transition-state theory on r²SCAN+rVV10 predicts that the reaction Hf(NEtMe)4 → HfC12H32N4(H)* (in which the surface's O-H bond parts, with what it took from the surface in brackets; Hf(NEtMe)4 = tetrakis(ethylmethylamido)hafnium) at a full inhibitor layer of butylphosphonic acid (bound by BuPO3H2 + OH* → PC4H10O3* + H2O; 3.3 per nm²), less one molecule per cell, on amorphous HfO₂ with 6.7 OH/nm² (supercell area 1.19 nm², p_gas = 10 Pa) (remark: not checked against measurements; from a constrained structure, not a true saddle; one patch of a glass that a learned potential made; with estimated vibrations) has a log10(k_−1/s⁻¹) for the reverse step at 250 °C of 6.8.
rev-vdW-DF2//r²SCAN+rVV10 predicts that the reaction Al(iBu)3 → Al(iBu)2* + iBu* (Al(iBu)3 = triisobutylaluminium) at a full inhibitor layer of aniline (bound by aniline → C6H6N* + ½ H2; 2.7 per nm²), less one molecule per cell, on clean (110) facet of W (in-plane cell area 1.48 nm²) (remark: not checked against measurements; from a constrained structure, not a true saddle) has an E_TS relative to the separated reactants of -0.85 eV, a transition-state energy relative to the adsorbed state of 0.71 eV and an inhibitor-induced shift in transition-state energy (inhibited minus uninhibited surface, each at its best site) of 1.74 eV.
transition-state theory on optB88-vdW//r²SCAN+rVV10 gives the reaction Mo(CO)6 → Mo(CO)5* + CO* at a full inhibitor layer of butylamine (bound by BuNH2 → C4H10N* + ½ H2; 5.6 per nm²) on clean (100)-oriented TiN surface (supercell area 1.78 nm², p_gas = 10 Pa) (remark: not checked against measurements; from a constrained structure, not a true saddle; its electronic state is in doubt; the final products' energy is unknown; with estimated vibrations) a log10(net TOF / s⁻¹) at 150 °C, without competing reactions of -46.9, a log10(net TOF / s⁻¹) at 250 °C, without competing reactions of -38.3 and a log10(net TOF / s⁻¹) at 350 °C, without competing reactions of -32.4.
transition-state theory on optB88-vdW//r²SCAN+rVV10 gives the reaction [C6H5N]H* + Ru(EtCp)2 → [C6H5N]Ru(EtCp)* + EtCpH (Ru(EtCp)2 = bis(ethylcyclopentadienyl)ruthenium) at a full inhibitor layer of aniline (bound by aniline → C6H6N* + H*; 1.4 per nm²) on amorphous SiO₂ dried to 1.4 free OH per nm², with strained Si atoms exposed (supercell area 1.45 nm², p_gas = 10 Pa) (remark: not checked against measurements; one patch of a glass that a learned potential made; the slab has a lower form; with estimated vibrations) an Arrhenius parameter E_a for the rate constant from the adsorbed state at 250 °C of 2.83 eV, a lg(k/s⁻¹) for the reaction starting from the adsorbed state, 250 °C of -16.2, a log10(k_−1/s⁻¹) for the reverse step at 250 °C of 3.2, an Arrhenius activation energy for desorption of the gaseous product at 250 °C of 0.96 eV, a log10 of the desorption rate constant of the gaseous product in s⁻¹ at 250 °C of 11.3 and a decadic logarithm of the reaction probability per incident molecule at 250 °C of -23.7.